First-principles data

compound & symmetry & functional & E(VB) − E(VB−1) [eV] \\
\hline
CaGaAlSe4 & P4/nbm & r2SCAN+rVV10 & 0.07 \\